With r2SCAN+SOC, we obtain for the (110) surface of Si4C3Ge [Pmc21] (8.6 Å film) (remark: doubtful: it includes the strain energy of another functional's geometry) a surface energy per unit area of 1.58 J/m2.